Computed values

HSE06 run on alpha-Al2O3 (R-3c), interstitial Fe, charge -1, spin 1/2, about C1 symmetry, nucleus: Al with 4 O at 1.78 to 2.20 Å and 1 Fe at 2.14 Å, 2.14 Å from the atom with the most spin (remark: this charge is never the stable one) finished: ²⁷Al quadrupolar coupling constant = -19.5 MHz, EFG asymmetry parameter η = 0.56, Voronoi spin population of the atom = -0.079 electrons, local s-channel spin population (PAW-sphere projection) = -0.032 electrons, p contribution to the site's PAW-sphere spin magnetisation = -0.023 electrons, d-projected spin magnetization within the atom's PAW sphere = -0.004 electrons
r²SCAN on HSE06 geometries run on AlN, aluminum-on-nitrogen antisite defect (Al_{N}), charge +3, spin 1/2, about C1 symmetry, nucleus: Al with 3 N at 1.83 to 1.87 Å and 1 Al at 2.54 Å, 2.54 Å from the atom with the most spin (remark: this charge is never the stable one) finished: ²⁷Al quadrupolar coupling constant = 13.5 MHz, Voronoi spin population of the atom = 0.102 electrons